Simulation summary

Task: estimate the GGA-PBEsol result for SrAl2H2 (11-20) (P-3m1) (6.8 Å film).
Answer: electron work function 3.7 eV

Task: estimate the rVV10 result for Hf3Ta2Se10 (C2/m) (remark: without LO-TO splitting).
Answer: highest optical phonon frequency at Γ 231 cm⁻¹

Q: What does r2SCAN+SOC give for SrPdTe (11-20) (P-6m2) (6.9 Å film)?
A: The ionisation energy is 4.0 eV.

Q: What does HSE give for AgZnAlSe3 (P1)?
A: The calculated E_gap is 1.6 eV.

Q: What does r²SCAN give for Mn2Co5Ni (I4/mmm)?
A: The near-Fermi-level density of states (DOS, window half-width ≈ 0.4 eV) is 0.827 states/eV per atom, the spin polarisation of the electronic states near the Fermi level is -56.98 % and the maximum local spin moment is 3.523 Bohr magnetons.

Q: What does GGA-PBEsol give for I substituting for Br in a sheet of C3NH5Br (16.7% I) (remark: doubtful)?
A: The electron affinity χ is 3.0 eV.

Q: What does r²SCAN give for v_Ba^{0} in BaCdS2 (Pnma) (32-atom cell) (remark: doubtful)?
A: The net spin magnetisation per cell is 1.998 Bohr magnetons.

Q: What does GGA-PBEsol give for the (100) surface of IrIn3 (Pnma) (7.5 Å film)?
A: The near-Fermi-level density of states (DOS, window half-width ≈ 0.4 eV) is 0.496 states/eV per atom.